First-principles data

crystal  symmetry  case  theory  remark  result
Cu$_2$As$_2$ClF$_9$  P1  middle dopant pair  r2SCAN+rVV10  not the ground state  total magnetic moment per cell 4 μ_B; maximum local spin moment 0.787 μ_B
Mn$_2$Cl$_2$BrI  Cm  point defect Br$_{\mathrm{I}}^{×}$, 24 atoms per supercell  r2SCAN+rVV10  -  total magnetic moment per cell 0.000 μ_B; maximum local spin moment 4.581 μ_B
CaV$_2$O$_5$  Pmmn  point defect W$_{\mathrm{V}}$, 1 out of 8  r2SCAN+rVV10  doubtful  total magnetic moment per cell 0.148 μ_B; maximum local spin moment 0.927 μ_B
GaAl4P2As3  R3m  neutral As vacancy (site 3 of 3), 70-atom cell  HSE06  doubtful  total magnetic moment per cell 0.500 μ_B; maximum local spin moment 0.048 μ_B
TiMnPtAl  F$\bar{4}$3m  point defect Ag$_{\mathrm{Pt}}$, 1 out of 8  PBEsol  doubtful  total magnetic moment per cell 0.407 μ_B; maximum local spin moment 0.069 μ_B
Sn3GeSi8  P3m1  neutral Sn vacancy (next to 3 Ge and 1 Sn), 48-atom cell  mBEEF  doubtful: the moment doesn't fit the electron count, so bands are partly filled on this k-mesh  total magnetic moment per cell 0.736 μ_B; maximum local spin moment 0.075 μ_B
Al$_4$As$_3$Sb  I2$_1$2$_1$2$_1$  point defect S$_{\mathrm{Sb}}$, 1 out of 4  r2SCAN  doubtful  total magnetic moment per cell 0.473 μ_B; maximum local spin moment 0.032 μ_B
MnGeO$_3$  Cmcm  point defect v$_{\mathrm{Mn}}^{×}$, 30 atoms per supercell  PBEsol  not the ground state; doubtful: two programs disagree under PBEsol  total magnetic moment per cell 23 μ_B